Simulation summary

At the HSE06 level, Se on O's site in alpha-quartz SiO2 (P3221) (charge -1, spin 1/2, about C1 symmetry, nucleus: O with 2 Si at 1.60 to 1.61 Å, 3.47 Å from the atom with the most spin) (remark: this charge is never the stable one) shows a N_p↑ − N_p↓ in the atom's PAW sphere of 0.003 electrons.

According to HSE06, the S_O defect in monoclinic hafnium oxide (P2₁/c) (charge +1, spin 1/2, on the O site with 3 Hf at a mean 2.08 Å, about C1 symmetry, nucleus: O with 3 Hf at 2.06 to 2.23 Å and 1 S at 2.35 Å, 2.35 Å from the atom with the most spin) (remark: this charge is never the stable one) has a N_p↑ − N_p↓ in the atom's PAW sphere of 0.234 electrons.

At the HSE06 level, the Hᵢ–Va_Al center in α-alumina (charge -1, spin 1/2, about C1 symmetry, nucleus: O with 3 Al at 1.78 to 1.86 Å and 1 H at 2.04 Å, 3.14 Å from the atom with the most spin) shows a N_p↑ − N_p↓ in the atom's PAW sphere of 0.014 electrons.

According to HSE06, the Oᵢ defect in rutile tin dioxide (P4₂/mnm) (charge +1, spin 1/2, about C1 symmetry, nucleus: O with 3 Sn at 2.05 to 2.11 Å, 2.63 Å from the atom with the most spin) has a N_p↑ − N_p↓ in the atom's PAW sphere of 0.012 electrons.

According to HSE06, a vacancy of B in h-BN (P63/mmc) (at the measured lattice, charge -1, spin 1, about D3h symmetry, nucleus: N with 2 B at 1.40 Å, with the most spin, mean of 3 alike) has a N_p↑ − N_p↓ in the atom's PAW sphere of 0.417 electrons.

According to HSE06, the Fe_Ti defect in anatase titanium dioxide (I4₁/amd) (charge -1, spin 5/2, about D2d symmetry, nucleus: O with 2 Ti at 1.88 to 1.95 Å and 1 Fe at 1.98 Å, 1.98 Å from the atom with the most spin, mean of 4 alike) has a N_p↑ − N_p↓ in the atom's PAW sphere of 0.071 electrons.

According to HSE06, the N_Al defect in 2H-aluminum nitride (charge +1, spin 1/2, about Cs symmetry, nucleus: N with 3 Al at 1.81 to 1.82 Å, 2.53 Å from the atom with the most spin) has a N_p↑ − N_p↓ in the atom's PAW sphere of 0.063 electrons.

At the HSE06 level, the Va_Si defect in disilicon dinitride oxide (Cmc2₁) (charge -3, spin 1/2, about C1 symmetry, nucleus: N with 2 Si at 1.65 to 1.67 Å, with the most spin) shows a N_p↑ − N_p↓ in the atom's PAW sphere of 0.463 electrons.